According to GLLB-SC, 2H-AgAlO2 has a calculated Eg^dir of 3.612 eV.